Calculated properties

Compound & Symmetry & Case & Method & Remark & Weakest principal phosphorus-31 hyperfine coupling [MHz] & ³¹P A-tensor principal component of second-largest magnitude [MHz] & Largest-magnitude principal value of the ³¹P hyperfine tensor [MHz] \\
\hline
zinc-blende GaP & #216 & Ga$_{P}$ defect, charge 0, spin 1, about C3v symmetry, nucleus: P with 4 Ga at 2.36 to 2.37 Å, 3.86 Å from the atom with the most spin, mean of 6 alike & HSE06 & the ground state is unsure; the isotropic part lacks core polarization & 21.7 & 22.6 & 57.0 \\
4H-SiC & - & P$_{C}$–Cl$_{C}$, 4H polytype, charge -1, spin 1/2, on the hexagonal site of C and the quasi-cubic site of C, about C1 symmetry, nucleus: P with 4 Si at 2.10 to 2.15 Å, part of the defect, 4.85 Å from the atom with the most spin & HSE06 & probably depends on the cell's size; the isotropic part lacks core polarization & -0.72 & -1.07 & -1.15 \\